We ran DFT (PBEsol) on CdPbSSe [I4̄m2] and found that its maximum zone-centre phonon frequency ω_max of the modelled cell is 199.5 cm⁻¹.
We ran r2SCAN meta-GGA on Na2SrGeS4 [I-42m] and found that its maximum zone-centre phonon frequency ω_max of the modelled cell is 385.4 cm⁻¹.
When Ag₃InBi₂O₆ [C2/m] is calculated with SevenNet-0 (machine-learned potential), the maximum zone-centre phonon frequency ω_max of the modelled cell is 483.4 cm⁻¹.
When NaBiO₂ [I4₁/amd] is calculated with MACE-MPA-0 (machine-learned potential), the maximum zone-centre phonon frequency ω_max of the modelled cell is 319.1 cm⁻¹.
When a sheet of Hf₄PtS₈TeSe is calculated with MACE-MPA-0 (machine-learned potential), the maximum zone-centre phonon frequency ω_max of the modelled cell is 323.3 cm⁻¹.
When In4As3P [P-43m] is calculated with MACE-MPA-0 (machine-learned potential), the maximum zone-centre phonon frequency ω_max of the modelled cell is 288.8 cm⁻¹ and the formation energy referenced to the F4̄3m phases of InAs and InP is -0.410 meV/atom.
We ran DFT (PBE) on SnSi7 [P-43m] and found that its maximum zone-centre phonon frequency ω_max of the modelled cell is 470.5 cm⁻¹ and its alloy formation energy referenced to the Fd3̄m phases of silicon and tin is 78.06 meV/atom.
When In₂GeCl₃I₃ [R3m] is calculated with PET-OMat-S (machine-learned potential), the maximum zone-centre phonon frequency ω_max of the modelled cell is 267.5 cm⁻¹.
When BaPbRuSnO₆ [I4̄] is calculated with MACE-MPA-0 (machine-learned potential), the maximum zone-centre phonon frequency ω_max of the modelled cell is 621.6 cm⁻¹.
We ran DFT-LDA on ZnCd2Hg3S3Te3 [Cm] and found that its maximum zone-centre phonon frequency ω_max of the modelled cell is 302.4 cm⁻¹.
We ran BLYP on zinc blende HgTe and found that its maximum zone-centre phonon frequency ω_max of the modelled cell is 105.3 cm⁻¹.
When InB₃N₄ [P4̄3m] is calculated with DFT (PBEsol), the maximum zone-centre phonon frequency ω_max of the modelled cell is 991.7 cm⁻¹ and the formation energy referenced to the F4̄3m phases of BN and InN is 700.7 meV/atom.
When Cd₄Se₃S [P4̄3m] is calculated with WC, the maximum zone-centre phonon frequency ω_max of the modelled cell is 275.3 cm⁻¹.
When Si₄Ge₃C [P4̄3m] is calculated with PET-MAD-S 1.6 (machine-learned potential), the maximum zone-centre phonon frequency ω_max of the modelled cell is 585.2 cm⁻¹ and the formation energy referenced to the F4̄3m phases of SiGe and SiC is 264.3 meV/atom.
When Ag2Cr3Se5STe [P31m] is calculated with MACE-MPA-0 (machine-learned potential), the maximum zone-centre phonon frequency ω_max of the modelled cell is 347.7 cm⁻¹.
When Ta₆SnSb [Pm3̄] is calculated with DFT (PBE), the maximum zone-centre phonon frequency ω_max of the modelled cell is 192.1 cm⁻¹ and the formation energy referenced to the Pm3̄n phases of Ta₃Sb and Ta₃Sn is -4.700 meV/atom.
When Zn₄Te₃S [P4̄3m] is calculated with DFT (PBEsol), the maximum zone-centre phonon frequency ω_max of the modelled cell is 292.8 cm⁻¹ and the formation energy referenced to the F4̄3m phases of ZnTe and ZnS is 42.17 meV/atom.
We ran SevenNet-l3i5 (machine-learned potential) on FeGe₂TaO₆ [Fm3̄m] and found that its maximum zone-centre phonon frequency ω_max of the modelled cell is 888.8 cm⁻¹.
When Hf₂SnSiO₈ [Pm] is calculated with MACE-MPA-0+D3(BJ) (machine-learned potential), the maximum zone-centre phonon frequency ω_max of the modelled cell is 836.3 cm⁻¹.
We ran CHGNet 0.3.0 (machine-learned potential) on a sheet of HfPtS₄ and found that its maximum zone-centre phonon frequency ω_max of the modelled cell is 354.0 cm⁻¹.
When Ca₂TiGeN₄ [I4̄] is calculated with SevenNet-l3i5 (machine-learned potential), the maximum zone-centre phonon frequency ω_max of the modelled cell is 739.9 cm⁻¹.
We ran SevenNet-l3i5 (machine-learned potential) on SrPbHfTiO₆ [I4̄] and found that its maximum zone-centre phonon frequency ω_max of the modelled cell is 783.7 cm⁻¹.
When Sr₂TiSnO₆ [Fm3̄m] is calculated with rigid-ion Morse (force field), the maximum zone-centre phonon frequency ω_max of the modelled cell is 872.6 cm⁻¹.
We ran DFT (PBE) on a sheet of MoW₂Se₃Te₃ and found that its maximum zone-centre phonon frequency ω_max of the modelled cell is 297.9 cm⁻¹.